| Crystal | Symmetry | System | Method | Remark | Result |
|---|---|---|---|---|---|
| Mg2CdZnTe4 | Pm | neutral Te-on-Mg antisite (site 1 of 2), 32-atom cell, from the pure elements | MACE-MPA-0+D3(BJ) (machine-learned potential) | - | formation energy 3.0 eV |
| GaAs | Cmc21, orthorhombic | C substitutional on As (CAs), +1% (10-10) epitaxial strain, dopant fraction 1/16 | PBEsol | - | lattice constant a 4.028 Å; lattice constant b 6.699 Å; lattice constant c 6.640 Å; mean distance from the doped site to its 4 nearest neighbours 2.037 Å; change in volume per atom -2.469 % |
| Zr2GeSi3 | C2, monoclinic | - | r2SCAN | - | density of states within about 0.4 eV of the Fermi level 0.307 states/eV per atom |
| In2Ga2AlSb3As2 | Cm, monoclinic | - | RPBE+D3 | doubtful: it includes the strain energy of another functional's geometry | energy of mixing from In2Ga2AlSb5 and In2Ga2AlAs5 in the Cm structure 14.36 meV/atom |